First-principles data

Crystal, System, Functional, Remark, d(Mo–N) of the reacting pair at the TS [Å], d(Mo–W) of the reacting pair at the TS [Å], d(N–W) of the reacting pair at the TS [Å]
"W (110), bare", "reaction Mo(NMe2)4 → Mo(NMe2)3* + NMe2* (Mo(NMe2)4 = tetrakis(dimethylamido)molybdenum) at a full inhibitor layer of butanethiol (bound by BuSH → C4H9* + S* + ½ H2; 2.7 per nm²), less one molecule per cell,, 1.48 nm² supercell", r2SCAN+rVV10, "the inhibitors move aside, over an unknown barrier", 2.94, 2.65, 2.13